Relaxed structures from a DFT study of these cases:
- an O vacancy with added NH near the interface of amorphous Al2O3 on amorphous SiO2
- an O vacancy near the interface of amorphous Al2O3 on amorphous SiO2

They can include metastable forms and reference structures, such as a clean host or a free molecule. Learned potentials proposed many of the starting structures, and made any amorphous part.

A periodic cell (Al52HNO147Si35, charge +2), relaxed in HSE06:
236
Lattice="11 0 0 0 11 0 0 0 24.3453" pbc="T T T"
Al 2.405 8.38 0.039
Al 5.365 1.002 0.118
Al 2.512 2.909 0.129
O 2.883 6.346 0.186
Si 7.12 7.408 0.254
O 1.058 1.95 0.372
Si 8.887 5.14 0.409
O 4.198 8.708 0.354
O 4.084 2.16 0.504
Al 5.998 4.817 0.584
O 2.37 10.274 0.595
Al 0.884 0.21 0.752
Al 10.528 2.799 0.838
O 9.472 1.519 1.209
O 7.646 4.344 1.153
O 6.062 6.539 1.186
Al 9.843 7.757 1.216
O 8.087 8.292 1.259
O 9.563 6.028 1.626
Al 3.832 10.02 1.591
O 5.139 0.198 1.733
O 1.87 7.976 1.689
O 2.643 3.698 1.765
Al 2.397 6.3 1.921
O 5.439 4.102 2.079
Al 4.176 2.938 2.172
O 10.917 3.538 2.399
O 0.625 10.851 2.501
Al 8.505 1.248 2.576
O 10.524 8.514 2.586
Al 7.412 9.082 2.832
O 7.488 10.826 2.787
O 1.185 5.524 2.935
Al 5.438 6.762 2.92
Al 1.269 9.178 2.856
Al 7.121 4.098 2.989
Al 10.331 5.147 2.972
O 5.816 8.441 2.988
O 7.095 2.263 3.109
Al 1.525 3.675 3.187
O 3.691 6.418 3.182
O 3.077 9.865 3.169
Al 5.925 0.856 3.256
O 4.415 1.989 3.632
O 8.76 4.391 3.686
Al 0.325 0.861 3.909
O 1.648 1.995 3.902
O 6.373 5.596 3.938
O 9.599 1.333 3.976
O 8.403 8.401 4.096
O 10.159 6.262 4.316
Al 10.203 7.997 4.314
O 2.753 4.065 4.441
O 0.979 8.548 4.505
Al 3.866 10.285 4.671
O 5.551 10.836 4.691
Al 3.041 5.747 4.772
Al 3.156 2.337 4.984
Al 9.125 5.179 5.337
Al 9.403 2.353 5.404
O 10.86 3.302 5.417
O 0.257 10.885 5.451
O 3 0.534 5.596
O 3.564 8.816 5.627
O 4.408 5.702 5.824
Al 6.22 5.933 5.761
Al 7.886 8.209 5.795
O 8.012 6.385 6.019
Al 1.877 8.331 5.958
O 8.376 3.631 6.061
O 1.996 6.59 6.113
O 7.982 10.027 6.141
Al 6.505 0.02 6.227
O 6.11 7.721 6.169
O 9.851 8.347 6.183
Al 9.715 10.398 6.407
Al 1.606 0.148 6.575
O 6.582 1.648 6.643
O 9.51 1.209 6.732
O 3.519 2.958 6.693
O 10.298 5.465 6.71
Al 4.738 8.528 6.89
Al 10.968 3.912 7.026
O 6.096 4.59 7.032
Al 7.106 3.165 7.16
Al 4.33 4.545 7.262
O 5.631 9.983 7.292
O 1.679 9.514 7.351
Al 9.8 6.897 7.585
O 1.263 1.438 7.709
O 1.529 4.222 7.69
Al 1.826 5.938 7.814
Al 2.511 2.807 8.249
O 10.095 10.486 8.192
Al 10.509 1.315 8.292
O 3.522 5.861 8.328
O 10.116 3.09 8.386
O 0.438 6.943 8.454
O 8.713 8.097 8.484
O 3.986 8.755 8.523
O 8.714 5.684 8.735
O 7.352 3.29 8.967
O 4.23 3.61 8.988
Al 2.42 9.385 9.01
Al 5.662 9.587 9.026
Al 8.855 9.701 9.121
Al 8.966 4.045 9.343
Al 7.694 6.961 9.366
O 7.289 10.356 9.431
O 6.194 7.898 9.615
O 5.02 0.105 9.736
Al 5.816 3.646 9.833
O 1.898 2.708 9.945
O 2.397 10.843 9.997
Al 3.698 5.315 10.113
O 10.817 1.006 10.206
O 1.738 5.433 10.169
Al 0.674 6.849 10.226
O 1.869 8.204 10.291
O 5.606 5.285 10.38
Al 6.59 0.661 10.552
N 9.626 9.892 10.816
Al 1.621 1.236 10.861
O 8.247 1.212 10.932
O 9.746 4.146 10.9
O 5.904 2.412 11.117
O 7.773 6.713 11.099
O 3.982 6.846 11.109
Al 4.001 10.805 11.141
Al 5.832 6.952 11.207
O 10.314 7.315 11.18
Si 9.634 0.559 11.283
Al 1.507 3.957 11.281
H 10.183 9.171 11.28
Si 2.91 7.957 11.605
O 3.303 4.139 11.682
O 3.676 9.289 11.871
O 5.759 10.931 11.972
O 3.067 0.962 12.095
Si 9.022 7.047 12.111
O 0.921 2.359 12.206
O 7.581 3.973 12.26
Si 9.156 4.291 12.404
Si 6.407 2.975 12.622
O 0.869 4.951 12.591
O 1.95 7.362 12.732
O 10.143 0.683 12.786
O 6.028 7.761 12.758
O 9.239 5.767 13.04
O 8.574 8.307 13.03
O 5.287 3.891 13.331
Si 3.682 4.035 13.284
Si 10.801 2.061 13.384
O 9.735 3.234 13.441
Si 6.062 0.256 13.532
O 6.826 1.698 13.521
Si 1.607 5.984 13.559
Si 3.222 1.107 13.736
Si 7.078 8.428 13.768
O 3.102 2.695 14.003
O 3.038 5.318 14.028
O 6.895 10.024 14.097
O 4.63 0.497 14.225
O 2.097 0.222 14.455
O 0.643 6.435 14.741
O 0.174 1.789 14.908
O 7.09 7.725 15.214
Si 1.067 0.653 15.635
Si 10.979 6.544 16.193
O 0.233 10.405 16.161
O 9.805 5.45 16.421
O 10.347 8.017 16.424
O 1.874 1.324 16.828
Si 6.889 7.851 16.819
O 5.412 7.322 17.201
O 1.157 6.299 17.251
O 7.125 9.425 17.251
Si 10.696 9.35 17.266
O 7.801 6.726 17.53
O 8.165 1.185 17.576
O 1.752 3.77 17.657
Si 8.838 5.515 17.728
O 8.191 4.013 17.912
O 3.241 8.367 17.92
Si 1.909 2.252 18.129
O 9.457 9.98 18.063
Si 7.977 10.59 18.051
Si 1.888 5.268 18.23
O 3.439 5.727 18.245
Si 4.244 7.142 18.274
O 0.74 8.984 18.423
Si 8.012 2.522 18.552
O 3.329 2.024 18.864
O 9.74 6.049 18.971
Si 2.227 9.011 18.989
O 0.773 1.761 19.201
O 6.533 2.281 19.2
O 2.606 10.534 19.263
O 7.281 10.76 19.514
O 1.132 5.269 19.674
O 9.062 2.45 19.811
O 4.749 7.272 19.827
Si 3.34 0.795 19.92
Si 6.336 0.942 20.113
O 4.839 0.39 20.209
Si 10.688 5.748 20.247
O 2.367 8.122 20.337
Si 0.822 1.413 20.794
Si 3.696 7.516 21.041
O 9.769 4.703 21.059
O 2.398 1.242 21.189
Si 9.58 3.137 21.192
O 10.985 0.121 21.273
O 10.981 6.853 21.357
O 6.633 1.329 21.626
O 0.061 2.594 21.587
O 3.391 6.195 21.907
O 4.318 8.615 22.049
O 9.936 8.997 22.102
O 8.547 2.852 22.397
Si 10.118 10.538 22.52
Si 0.01 7.874 22.588
O 8.693 0.252 22.707
Si 7.71 1.523 22.787
O 1.51 8.35 22.932
O 2.491 4.074 23.247
Si 3.437 5.365 23.287
Si 5.063 9.148 23.341
O 5.126 10.719 23.37
O 6.476 8.37 23.52
O 4.959 4.904 23.606
O 7.983 6.213 23.887
O 10.44 7.38 24.017
O 10.831 10.534 23.951
O 6.892 1.731 24.16
O 9.985 4.149 24.219

A periodic cell (Al52HNO147Si35, charge +2), relaxed in HSE06:
236
Lattice="11 0 0 0 11 0 0 0 24.3453" pbc="T T T"
Al 2.426 8.341 0.029
Al 5.414 0.971 0.132
Al 2.575 2.89 0.138
O 2.918 6.314 0.19
Si 7.166 7.388 0.276
O 1.123 1.938 0.376
Si 8.953 5.127 0.41
O 4.227 8.66 0.37
O 4.136 2.127 0.533
Al 6.062 4.791 0.588
O 2.405 10.239 0.583
Al 0.924 0.193 0.7
Al 10.588 2.789 0.826
O 9.527 1.513 1.178
O 7.712 4.326 1.161
O 6.107 6.513 1.203
Al 9.891 7.734 1.215
O 8.126 8.253 1.308
O 9.626 6.002 1.642
Al 3.864 10.004 1.568
O 1.876 7.942 1.684
O 5.187 0.161 1.758
O 2.718 3.702 1.77
Al 2.439 6.275 1.922
O 5.511 4.069 2.09
Al 4.24 2.916 2.186
O 0.004 3.532 2.386
Al 8.556 1.222 2.523
O 0.681 10.84 2.46
O 10.524 8.524 2.594
Al 1.297 9.168 2.829
O 7.535 10.806 2.785
Al 5.487 6.733 2.922
Al 7.455 9.064 2.859
Al 7.191 4.063 2.983
Al 10.389 5.119 2.99
O 1.271 5.52 3.024
O 5.873 8.406 3.043
O 7.156 2.228 3.124
Al 1.599 3.667 3.185
O 3.742 6.409 3.17
O 3.131 9.843 3.162
Al 5.995 0.821 3.269
O 4.493 1.951 3.649
O 8.829 4.303 3.692
Al 0.391 0.876 3.839
O 9.655 1.286 3.93
O 1.728 1.984 3.896
O 6.428 5.57 3.948
O 8.427 8.538 4.22
O 10.14 6.264 4.302
Al 10.235 7.991 4.31
O 2.85 4.04 4.436
O 1.022 8.526 4.473
Al 3.043 5.743 4.734
Al 3.941 10.257 4.651
O 5.654 10.797 4.76
Al 3.226 2.322 4.981
Al 9.418 2.369 5.305
Al 9.149 5.138 5.31
O 10.882 3.3 5.372
O 0.38 10.885 5.371
O 3.111 0.518 5.6
O 3.61 8.803 5.629
Al 6.239 5.912 5.745
O 4.407 5.76 5.827
Al 7.955 8.153 5.9
Al 1.906 8.318 5.927
O 8.354 3.586 6.038
O 8.055 6.341 6.04
O 1.99 6.579 6.098
O 6.164 7.697 6.198
O 9.922 8.374 6.156
Al 9.877 10.397 6.276
Al 6.504 10.983 6.343
Al 1.69 0.151 6.535
O 9.553 1.178 6.611
O 8.054 9.979 6.578
O 3.536 2.957 6.7
O 10.31 5.408 6.7
O 6.583 1.579 6.834
Al 4.757 8.457 6.889
Al 10.979 3.856 6.997
O 6.073 4.569 7.003
Al 7.1 3.156 7.161
Al 4.304 4.567 7.244
O 1.707 9.511 7.307
O 5.693 9.885 7.414
Al 9.763 6.776 7.603
O 1.293 1.435 7.66
O 1.521 4.207 7.684
Al 1.782 5.931 7.788
O 10.204 10.429 8.064
Al 10.531 1.27 8.202
Al 2.511 2.809 8.251
O 10.091 3.038 8.339
O 3.478 5.868 8.326
O 8.553 7.993 8.297
O 0.397 6.93 8.444
Al 8.686 9.704 8.44
O 3.927 8.698 8.518
O 8.737 5.654 8.789
O 7.313 3.343 8.96
O 4.196 3.631 8.993
Al 2.348 9.359 8.987
Al 5.474 9.459 9.109
Al 8.968 3.982 9.346
Al 7.679 6.922 9.404
O 7.489 10.382 9.629
O 5.078 0.069 9.728
O 6.197 7.933 9.693
Al 5.787 3.701 9.814
O 1.852 2.682 9.933
O 2.401 10.84 9.945
O 10.729 0.912 10.062
Al 3.632 5.313 10.115
O 1.679 5.425 10.18
Al 0.615 6.853 10.222
O 1.827 8.195 10.273
O 5.576 5.327 10.359
N 8.699 10.006 10.41
Al 6.503 0.839 10.597
O 8.155 1.484 10.741
Al 1.516 1.192 10.8
O 9.749 4.102 10.897
Si 9.427 0.57 10.994
O 5.799 2.487 11.13
O 7.727 6.685 11.132
O 3.942 6.834 11.118
O 10.228 7.334 11.117
Al 3.96 10.821 11.123
H 8.405 9.374 11.156
Al 1.445 3.919 11.269
Al 5.797 6.934 11.263
Si 2.861 7.946 11.589
O 3.253 4.132 11.671
O 3.674 9.271 11.793
O 5.741 10.977 11.961
O 3.014 0.953 12.067
Si 9.008 7.033 12.12
O 0.794 2.227 12.154
O 7.532 4.018 12.245
Si 9.133 4.253 12.392
O 9.917 0.532 12.515
Si 6.356 3.035 12.64
O 0.833 4.882 12.611
O 1.883 7.339 12.694
O 5.977 7.77 12.787
O 9.255 5.732 13.021
O 8.52 8.296 13.009
Si 10.612 1.85 13.246
Si 3.616 4.045 13.278
O 9.635 3.102 13.373
O 5.228 3.927 13.353
Si 6.031 0.284 13.537
O 6.793 1.731 13.492
Si 1.542 5.965 13.552
Si 3.164 1.11 13.711
Si 7.05 8.428 13.788
O 3.026 2.696 13.969
O 2.987 5.332 14.021
O 6.858 10.038 14.078
O 4.592 0.533 14.2
O 2.075 0.19 14.428
O 10.923 1.449 14.749
O 0.575 6.436 14.719
O 7.084 7.735 15.227
Si 0.98 0.548 15.578
Si 10.948 6.504 16.199
O 0.319 10.25 16.198
O 9.79 5.396 16.427
O 10.286 7.955 16.473
O 1.69 1.41 16.7
Si 6.881 7.834 16.837
O 1.166 6.276 17.209
O 5.394 7.322 17.191
Si 10.687 9.271 17.32
O 7.131 9.403 17.27
O 7.778 6.688 17.526
O 8.149 1.167 17.585
O 1.737 3.771 17.637
Si 8.827 5.487 17.741
O 8.177 3.99 17.93
O 3.213 8.333 17.93
Si 1.843 2.236 18.06
O 9.464 9.98 18.07
Si 7.976 10.576 18.072
Si 1.88 5.259 18.22
O 3.435 5.707 18.244
Si 4.236 7.123 18.272
O 0.701 8.877 18.494
Si 8.002 2.5 18.573
O 3.291 1.939 18.715
O 9.74 6.048 18.961
Si 2.206 8.964 19.016
O 0.739 1.748 19.156
O 6.523 2.266 19.22
O 2.565 10.498 19.238
O 7.272 10.743 19.529
O 1.121 5.264 19.657
Si 3.316 0.777 19.844
O 9.055 2.415 19.821
O 4.766 7.249 19.816
Si 6.321 0.925 20.127
O 4.814 0.39 20.168
Si 10.676 5.733 20.248
O 2.398 8.099 20.37
Si 0.809 1.406 20.756
O 9.745 4.687 21.042
Si 3.734 7.489 21.047
O 2.401 1.273 21.109
O 0.018 0.089 21.225
Si 9.578 3.121 21.193
O 10.995 6.818 21.366
O 0.064 2.583 21.564
O 6.614 1.281 21.65
O 3.446 6.162 21.912
O 4.378 8.573 22.059
O 9.956 8.969 22.096
O 8.543 2.838 22.399
Si 10.151 10.512 22.478
Si 0.026 7.854 22.585
O 8.726 0.235 22.67
Si 7.734 1.491 22.776
O 1.537 8.309 22.928
O 2.551 4.042 23.248
Si 3.486 5.338 23.292
Si 5.095 9.112 23.361
O 5.121 10.683 23.408
O 5.008 4.883 23.625
O 6.523 8.367 23.56
O 8.024 6.196 23.907
O 10.879 10.532 23.903
O 10.476 7.348 24.025
O 6.941 1.683 24.174
O 10.048 4.141 24.212

A periodic cell (Al52HNO147Si35, charge +1, net moment 1 μB), relaxed in HSE06:
236
Lattice="11 0 0 0 11 0 0 0 24.3453" pbc="T T T"
Al 2.385 8.4 0.037
Al 5.37 1.004 0.118
Al 2.517 2.91 0.137
O 2.887 6.34 0.195
Si 7.13 7.415 0.255
O 4.185 8.714 0.35
O 1.061 1.957 0.375
Si 8.904 5.152 0.415
O 4.092 2.163 0.509
Al 6.01 4.822 0.588
O 2.36 10.286 0.599
Al 0.863 0.22 0.751
Al 10.531 2.808 0.849
O 9.48 1.523 1.2
O 7.658 4.352 1.153
O 6.074 6.545 1.187
Al 9.858 7.757 1.213
O 8.099 8.3 1.256
O 9.564 6.034 1.644
Al 3.824 10.029 1.586
O 5.141 0.195 1.731
O 1.87 7.986 1.691
O 2.655 3.704 1.766
Al 2.401 6.311 1.926
O 5.451 4.109 2.084
Al 4.187 2.946 2.175
O 10.936 3.55 2.403
O 0.622 10.863 2.506
Al 8.514 1.257 2.564
O 10.523 8.525 2.586
Al 7.422 9.09 2.826
O 7.495 10.833 2.781
Al 5.45 6.767 2.919
Al 1.263 9.191 2.853
Al 7.142 4.103 2.993
Al 10.336 5.147 2.99
O 1.214 5.538 2.969
O 5.828 8.447 2.985
O 7.097 2.265 3.102
Al 5.934 0.857 3.249
Al 1.537 3.685 3.187
O 3.704 6.431 3.177
O 3.077 9.874 3.168
O 4.423 1.988 3.63
O 8.771 4.37 3.696
Al 0.325 0.881 3.909
O 1.662 2 3.899
O 6.381 5.605 3.941
O 9.599 1.341 3.973
O 8.405 8.418 4.101
O 10.159 6.272 4.32
Al 10.203 7.999 4.313
O 2.777 4.065 4.437
O 0.977 8.564 4.502
Al 3.869 10.294 4.667
O 5.556 10.839 4.687
Al 3.033 5.756 4.754
Al 3.163 2.341 4.981
Al 9.124 5.191 5.331
Al 9.402 2.38 5.39
O 10.873 3.303 5.414
O 0.258 10.901 5.452
O 3.006 0.539 5.6
O 3.561 8.821 5.62
O 4.4 5.72 5.819
Al 6.218 5.943 5.757
Al 7.891 8.22 5.797
O 8.013 6.397 6.027
Al 1.874 8.34 5.95
O 8.373 3.648 6.069
O 1.989 6.6 6.104
Al 6.498 0.032 6.229
O 6.11 7.73 6.169
O 9.849 8.355 6.184
O 7.977 10.038 6.154
Al 9.711 10.428 6.403
Al 1.607 0.157 6.573
O 6.561 1.659 6.648
O 9.501 1.232 6.721
O 3.518 2.966 6.694
O 10.299 5.472 6.712
Al 4.732 8.53 6.883
Al 10.966 3.918 7.016
O 6.088 4.601 7.028
Al 7.101 3.174 7.153
Al 4.322 4.559 7.254
O 1.68 9.518 7.347
O 5.612 9.991 7.282
Al 9.788 6.901 7.574
O 1.265 1.445 7.709
O 1.526 4.232 7.687
Al 1.813 5.949 7.798
Al 2.505 2.817 8.244
O 10.095 10.492 8.183
Al 10.504 1.323 8.286
O 3.508 5.874 8.323
O 10.119 3.102 8.38
O 0.43 6.95 8.457
O 8.701 8.1 8.476
O 3.982 8.752 8.52
O 8.709 5.692 8.74
O 7.349 3.299 8.962
O 4.231 3.632 8.986
Al 2.414 9.381 9.004
Al 5.657 9.594 9.015
Al 8.839 9.712 9.089
Al 8.966 4.05 9.331
Al 7.692 6.967 9.372
O 7.278 10.372 9.402
O 6.194 7.909 9.623
O 5.008 0.107 9.73
Al 5.817 3.655 9.828
O 1.916 2.719 9.942
O 2.387 10.839 9.991
Al 3.695 5.32 10.104
O 10.815 1.03 10.181
O 1.736 5.437 10.18
Al 0.666 6.847 10.225
O 1.86 8.204 10.294
O 5.607 5.294 10.381
Al 6.588 0.66 10.536
Al 1.601 1.244 10.833
N 9.603 9.875 10.806
O 8.243 1.205 10.922
O 9.74 4.144 10.893
O 5.897 2.411 11.107
O 7.771 6.715 11.105
O 3.978 6.852 11.104
Al 3.989 10.805 11.13
Si 9.646 0.568 11.245
Al 5.829 6.957 11.21
O 10.312 7.305 11.198
Al 1.518 3.955 11.28
H 10.134 9.149 11.291
Si 2.904 7.957 11.604
O 3.311 4.145 11.686
O 3.665 9.292 11.872
O 5.759 10.923 11.957
O 3.06 0.964 12.084
Si 9.016 7.034 12.128
O 0.925 2.36 12.199
O 7.574 3.965 12.253
Si 9.15 4.277 12.395
Si 6.403 2.965 12.614
O 0.877 4.94 12.6
O 1.956 7.357 12.74
O 10.154 0.67 12.754
O 6.019 7.75 12.767
O 9.236 5.745 13.044
O 8.567 8.281 13.052
O 5.289 3.878 13.336
Si 3.684 4.032 13.284
Si 10.801 2.047 13.365
O 9.726 3.211 13.426
Si 6.059 0.244 13.518
O 6.824 1.686 13.51
Si 1.611 5.977 13.563
Si 3.218 1.103 13.723
Si 7.075 8.412 13.777
O 3.1 2.689 14
O 3.044 5.314 14.036
O 6.889 10.014 14.092
O 4.627 0.491 14.209
O 2.098 0.215 14.448
O 0.648 6.426 14.747
O 0.167 1.773 14.891
O 7.075 7.722 15.228
Si 1.064 0.646 15.626
Si 10.981 6.535 16.2
O 0.231 10.399 16.156
O 9.802 5.447 16.426
O 10.355 8.011 16.425
O 1.868 1.323 16.816
Si 6.88 7.842 16.832
O 5.406 7.305 17.213
O 1.158 6.287 17.257
Si 10.695 9.347 17.266
O 7.114 9.417 17.265
O 7.799 6.72 17.54
O 8.165 1.182 17.582
O 1.736 3.756 17.663
Si 8.843 5.514 17.742
O 8.2 4.009 17.925
O 3.229 8.343 17.916
Si 1.897 2.236 18.131
O 9.451 9.973 18.055
Si 7.971 10.587 18.058
Si 1.878 5.252 18.243
O 3.432 5.706 18.256
Si 4.235 7.124 18.281
O 0.74 8.991 18.423
Si 8.018 2.517 18.567
O 3.324 2.015 18.857
O 9.753 6.059 18.971
Si 2.228 9.003 18.989
O 0.77 1.725 19.196
O 6.534 2.281 19.204
O 2.631 10.521 19.248
O 7.279 10.76 19.521
O 1.123 5.251 19.683
O 9.065 2.432 19.823
O 4.741 7.261 19.831
Si 3.341 0.79 19.918
Si 6.341 0.947 20.126
O 4.841 0.399 20.214
Si 10.678 5.739 20.262
O 2.365 8.117 20.337
Si 0.812 1.395 20.8
Si 3.692 7.515 21.049
O 9.741 4.697 21.054
O 2.396 1.227 21.183
Si 9.589 3.129 21.202
O 10.988 0.104 21.278
O 10.991 6.835 21.37
O 6.642 1.329 21.636
O 0.081 2.604 21.569
O 3.397 6.194 21.916
O 4.327 8.618 22.042
O 9.927 8.973 22.115
O 8.571 2.833 22.416
Si 10.118 10.511 22.524
Si 0.011 7.867 22.597
O 8.691 0.229 22.713
Si 7.726 1.51 22.797
O 1.519 8.346 22.92
O 2.508 4.069 23.248
Si 3.443 5.366 23.299
Si 5.057 9.15 23.343
O 5.116 10.721 23.371
O 6.472 8.375 23.528
O 4.97 4.912 23.611
O 7.997 6.224 23.891
O 10.48 7.351 24.037
O 10.837 10.517 23.952
O 6.898 1.724 24.165
O 10.002 4.163 24.228

A periodic cell (Al52HNO147Si35), relaxed in HSE06:
236
Lattice="11 0 0 0 11 0 0 0 24.3453" pbc="T T T"
Al 5.356 1.006 0.125
Al 2.497 2.908 0.148
Al 2.373 8.42 0.051
O 2.873 6.341 0.212
Si 7.114 7.42 0.262
O 1.039 1.956 0.369
Si 8.882 5.154 0.419
O 4.174 8.72 0.359
O 4.076 2.164 0.508
Al 5.984 4.827 0.593
O 2.359 10.297 0.603
Al 0.854 0.22 0.761
Al 10.509 2.807 0.853
O 7.633 4.356 1.145
O 9.454 1.522 1.195
O 6.054 6.549 1.187
Al 9.838 7.761 1.233
O 8.081 8.306 1.259
O 9.544 6.036 1.643
Al 3.817 10.028 1.607
O 5.13 0.199 1.733
O 1.859 8.001 1.699
O 2.633 3.689 1.774
Al 2.381 6.323 1.942
O 5.428 4.108 2.081
Al 4.167 2.945 2.183
O 10.916 3.543 2.402
O 0.611 10.864 2.51
Al 8.503 1.263 2.573
O 10.511 8.528 2.599
Al 7.404 9.094 2.843
O 7.485 10.836 2.783
O 1.187 5.532 2.946
Al 5.429 6.775 2.927
Al 1.25 9.193 2.876
Al 7.123 4.11 2.999
Al 10.315 5.143 2.989
O 5.8 8.458 2.965
O 7.08 2.27 3.093
Al 1.514 3.686 3.199
O 3.683 6.436 3.188
O 3.063 9.88 3.181
Al 5.92 0.863 3.258
O 4.41 1.99 3.634
O 8.752 4.383 3.683
Al 0.316 0.877 3.923
O 1.649 2 3.901
O 6.361 5.608 3.929
O 9.595 1.354 3.972
O 8.384 8.39 4.094
O 10.161 6.264 4.319
Al 10.19 7.993 4.331
O 2.76 4.069 4.437
O 0.974 8.549 4.511
Al 3.859 10.287 4.688
O 5.542 10.837 4.678
Al 3.03 5.753 4.781
Al 3.15 2.337 4.991
Al 9.128 5.187 5.339
Al 9.405 2.378 5.405
O 10.862 3.331 5.398
O 0.245 10.895 5.451
O 2.985 0.533 5.602
O 3.556 8.801 5.615
O 4.405 5.712 5.82
Al 6.222 5.94 5.759
Al 7.894 8.215 5.811
O 8.002 6.386 6.005
Al 1.869 8.329 5.966
O 8.37 3.649 6.055
O 1.991 6.589 6.121
O 7.972 10.041 6.107
Al 6.501 0.031 6.224
O 6.107 7.726 6.167
O 9.841 8.344 6.171
Al 9.691 10.438 6.428
Al 1.586 0.148 6.588
O 6.561 1.669 6.6
O 9.497 1.242 6.73
O 3.525 2.961 6.688
O 10.295 5.478 6.72
Al 4.725 8.517 6.888
Al 10.974 3.924 7.017
O 6.096 4.591 7.01
Al 7.109 3.168 7.148
O 5.582 9.996 7.246
Al 4.337 4.55 7.263
O 1.687 9.509 7.349
Al 9.805 6.905 7.603
O 1.264 1.456 7.699
O 1.542 4.231 7.673
Al 1.834 5.941 7.835
Al 2.51 2.808 8.24
O 10.114 10.485 8.166
Al 10.502 1.312 8.33
O 3.538 5.876 8.322
O 10.124 3.11 8.366
O 0.451 6.952 8.464
O 8.723 8.12 8.457
O 3.992 8.743 8.52
O 8.724 5.708 8.758
O 7.361 3.31 8.947
O 4.258 3.631 8.973
Al 2.426 9.376 9.013
Al 5.7 9.614 8.988
Al 8.905 9.71 9.189
Al 8.981 4.053 9.333
O 7.305 10.422 9.273
Al 7.744 7.012 9.404
O 6.224 7.932 9.627
O 5.039 0.113 9.709
Al 5.837 3.657 9.83
O 1.944 2.72 9.934
O 2.411 10.847 9.969
Al 3.726 5.328 10.108
O 10.826 1.049 10.174
O 1.766 5.437 10.156
Al 0.682 6.845 10.238
O 1.882 8.198 10.306
O 5.625 5.299 10.381
Al 6.66 0.642 10.496
Al 1.572 1.237 10.805
O 8.285 1.232 10.88
O 9.778 4.156 10.88
N 9.454 9.805 10.887
O 5.91 2.405 11.094
O 7.788 6.74 11.133
O 4.003 6.86 11.105
Al 4.016 10.821 11.103
Si 9.635 0.431 11.209
Al 5.858 6.973 11.21
O 10.344 7.238 11.223
H 10.205 9.225 11.225
Al 1.542 3.95 11.271
Si 2.934 7.969 11.61
O 3.339 4.149 11.677
O 3.689 9.31 11.857
O 5.805 10.915 11.925
O 3.076 0.965 12.065
O 0.956 2.375 12.186
O 7.595 3.959 12.217
Si 9.045 7.046 12.158
Si 9.172 4.271 12.374
Si 6.435 2.949 12.588
O 0.923 4.958 12.587
O 10.191 0.652 12.713
O 2.013 7.372 12.772
O 6.02 7.756 12.776
O 9.254 5.723 13.046
O 8.588 8.197 13.187
Si 10.804 2.024 13.311
O 5.322 3.863 13.326
Si 3.719 4.021 13.272
O 9.741 3.2 13.405
Si 6.097 0.232 13.484
O 6.856 1.678 13.496
Si 1.657 5.977 13.561
Si 3.249 1.096 13.695
Si 7.08 8.397 13.795
O 3.133 2.681 13.992
O 3.083 5.301 14.038
O 6.904 10.005 14.098
O 4.66 0.483 14.174
O 2.141 0.208 14.447
O 0.184 1.764 14.848
O 0.696 6.402 14.764
O 6.996 7.722 15.258
Si 1.077 0.648 15.586
O 0.248 10.399 16.134
Si 10.998 6.532 16.194
O 9.811 5.453 16.434
O 10.372 8.01 16.412
O 1.856 1.326 16.8
Si 6.855 7.841 16.852
Si 10.698 9.357 17.237
O 1.147 6.291 17.288
O 5.4 7.279 17.272
O 7.085 9.418 17.292
O 7.805 6.735 17.549
O 8.153 1.191 17.577
O 1.706 3.752 17.675
Si 8.846 5.528 17.742
O 8.2 4.021 17.927
O 3.207 8.314 17.927
O 9.443 9.981 18.014
Si 7.963 10.592 18.049
Si 1.881 2.225 18.116
Si 1.857 5.243 18.263
O 3.416 5.684 18.293
Si 4.214 7.103 18.314
O 0.724 9.014 18.42
Si 8.015 2.526 18.559
O 3.309 2.015 18.846
O 9.745 6.065 18.986
Si 2.21 9.001 18.986
O 0.76 1.7 19.184
O 6.532 2.295 19.203
O 2.647 10.512 19.235
O 7.289 10.775 19.522
O 1.104 5.238 19.705
O 9.062 2.434 19.817
Si 3.338 0.789 19.904
O 4.707 7.258 19.865
Si 6.343 0.958 20.122
O 4.842 0.413 20.205
Si 10.661 5.736 20.279
O 2.332 8.128 20.347
Si 0.806 1.395 20.791
O 9.712 4.697 21.063
Si 3.651 7.524 21.072
O 2.389 1.216 21.171
Si 9.587 3.125 21.198
O 10.966 0.121 21.287
O 10.979 6.822 21.396
O 0.092 2.624 21.544
O 6.641 1.337 21.632
O 3.355 6.201 21.935
O 4.295 8.628 22.058
O 9.929 8.975 22.108
O 8.588 2.805 22.419
Si 10.106 10.51 22.532
Si 0.004 7.869 22.611
O 8.666 0.204 22.726
Si 7.718 1.498 22.802
O 1.513 8.347 22.929
O 2.488 4.07 23.261
Si 3.419 5.369 23.315
Si 5.042 9.155 23.353
O 5.113 10.725 23.37
O 6.454 8.373 23.527
O 4.951 4.918 23.608
O 7.985 6.234 23.891
O 10.832 10.518 23.954
O 10.468 7.374 24.053
O 6.882 1.727 24.16
O 9.98 4.164 24.23
